DFT results

Crystal; Symmetry; System; Theory; Remark; Result
Al4 Nb2 Y1(100); I4/mmm, no. 139; top layer 2 Al, then YNb2; DFT-r2SCAN; -; surface relaxation Δz of the outer Al atoms (relative to the slab center, outward positive) -0.05 Å
As7 Bi1 Ga8(110); F-43m, no. 216; top layer Ga, then Ga2As4, from the bulk band edges; DFT-HSE06; -; electron affinity (EA) 4.38 eV
Cu2 O4 Sc1(110); I41/a, no. 88; top layer O, then 2 Cu, from the bulk band edges; DFT-r2SCAN; -; E_vac − E_VBM 5.94 eV
hexagonal BN; -; P_i center; r2SCAN+rVV10 with HSE06 band edges; -; "zero-phonon line energy E_ZPL for capture of a hole by the defect with charge -1 2.87 eV; relaxation energy E_rel (hole capture, initial charge -1) 0.68 eV; mean phonon energy E_ph for capture of a hole by the -1 charge state 97 meV; lower bound on the HR factor for hole capture at charge -1 7.0; classical energy barrier for hole capture by multiphonon emission at charge -1 1.77 eV; luminescence band maximum for radiative capture of a hole by the defect with charge -1 2.19 eV"
MgBeSi2P4; I-4; Mg vacancy; DD-RSH-CAM; further charges may be stable; "(0/-1) acceptor level above the valence band 0.81 eV; (0/-1) acceptor level below the conduction band 1.28 eV; (-1/-2) double acceptor level above the valence band 1.30 eV; (-1/-2) double acceptor level below the conduction band 0.79 eV"
BaWO4; P21/c; interstitial H; r2SCAN with HSE06 band edges; -; "zero-phonon line energy E_ZPL for capture of a hole by the defect with charge 0 3.75 eV; relaxation energy E_rel (hole capture, initial charge 0) 0.89 eV; mean phonon energy E_ph for capture of a hole by the 0 charge state 90 meV; classical energy barrier for hole capture by multiphonon emission at charge 0 2.27 eV; luminescence band maximum for radiative capture of a hole by the defect with charge 0 2.85 eV; free-to-bound emission linewidth at 300 K (hole capture in charge state 0) 0.69 eV"
As1 Be2 P3 Sn2(100); C2, no. 5; top layer half a layer of P, then BeSn; DFT-r2SCAN; -; "bulk CBM minus lowest unoccupied surface-state energy 0.40 eV; azimuthally averaged tensile surface stress 0.9 N/m"
(Ag0.25Cu0.75)2CdGeS4; Pmn21, no. 31; randomly substituted solid solution; DFT-r2SCAN; -; volume per atom 20.5 Å^3/atom
FeSnZr; I4/mcm, no. 140; randomly substituted solid solution; DFT-r2SCAN; The cell didn't keep the structure that is given, since it was strained by 4%, so its values are those of a distorted form; "mixing energy per atom (ΔE_mix) -197.5 meV atom⁻¹; symmetric Margules parameter W -1.185 eV per shared site; ρ 7.79 g cm⁻³; volume expansion relative to Vegard's rule -0.9 %"
Cs1 Mo2 O8 Sc1; P-3m1, no. 164; Mo_Sc center; r2SCAN with HSE06 band edges; further charges may be stable; "(+3/+2) triple donor level above the valence band 1.38 eV; (+3/+2) triple donor level below the conduction band 3.83 eV; (+2/+1) double donor level above the valence band 2.22 eV; (+2/+1) double donor level below the conduction band 2.98 eV; (+1/0) donor level above the valence band 3.11 eV; (+1/0) donor level below the conduction band 2.09 eV"
Se2 Ta1; P63mc, no. 186; -; r2SCAN+rVV10; -; "exfoliation energy 23.4 meV/Å^2; E_exfoliation 82 meV atom⁻¹; N(E_F) of the monolayer 0.57 per eV per atom; work function of the layer 4.78 eV; out-of-plane distance between a layer's outermost nuclei 3.26 Å"
Cd1 Se4 Zn3; P-4m2, no. 115; Zn_i center, optimal growth conditions for forming the defect; r2SCAN+rVV10 with HSE06 band edges; further charges may be stable; formation energy for E_F in the middle of the band gap 1.49 eV